Simulation summary

With r2SCAN+rVV10, we obtain for AgBi (P21/m) a G-modulus of 17.3 GPa, an E of 48.1 GPa, a Poisson's ratio ν of 0.39, a density ρ of 11 g cm⁻³, a B of 74.0 GPa and a universal anisotropy index A^U of 1.1. Calculations on YFe2B6 (Immm) with DFT (r2SCAN) yield a G-modulus of 169 GPa, an E of 400 GPa, a Poisson's ratio ν of 0.19, a density ρ of 5.50 g cm⁻³, a B of 211 GPa and a universal anisotropy index A^U of 0.27. With r2SCAN+U, we obtain for FeP3O11 (C2/c) a G-modulus of 19.9 GPa, an E of 42.3 GPa, a Poisson's ratio ν of 0.06, a density ρ of 2.69 g cm⁻³, a B of 12.8 GPa and a universal anisotropy index A^U of 2.1. With DFT (r2SCAN), we obtain for Sr6Y2Al4O15 (C2) a G-modulus of 58.9 GPa, an E of 148 GPa, a Poisson's ratio ν of 0.26, a density ρ of 4.50 g cm⁻³, a B of 102 GPa and a universal anisotropy index A^U of 0.11. With DFT (r2SCAN), we obtain for Y3ZnAl2 (P4/mmm) a G-modulus of 42.6 GPa, an E of 105 GPa, a Poisson's ratio ν of 0.23, a density ρ of 4.61 g cm⁻³, a B of 66.1 GPa and a universal anisotropy index A^U of 1.7. Calculations on Sr3Pd4In4 (Immm) with DFT (r2SCAN) yield a G-modulus of 21.2 GPa, an E of 57.4 GPa, a Poisson's ratio ν of 0.36, a density ρ of 7.24 g cm⁻³, a B of 66.5 GPa and a universal anisotropy index A^U of 2.2. In experiments on CoSbTe (marcasite type, Pnnm), the density is 8.11 g/cm³ (298 K, X-ray density). Calculations on CoSbTe (Pmn21) with DFT (r2SCAN) yield a G-modulus of 71.9 GPa, an E of 174 GPa, a Poisson's ratio ν of 0.21, a density ρ of 8.16 g cm⁻³, a B of 99.9 GPa and a universal anisotropy index A^U of 0.34. Calculations on SbTe2 (Cmce) with r2SCAN+rVV10 yield a G-modulus of 12.3 GPa, an E of 33.6 GPa, a Poisson's ratio ν of 0.37, a density ρ of 6.63 g cm⁻³, a B of 38.8 GPa and a universal anisotropy index A^U of 1.8.